r²SCAN+rVV10 gives ZnBe2Te3 (zinc beryllium telluride) in P3_1 a cell volume per atom of 24.2 A^3/atom.

DFT-r2SCAN predicts that Ag2ZnRuO4 in C2/c (remark: the magnetic order is undecided) has a magnetization M of 0.25 μ_B/atom.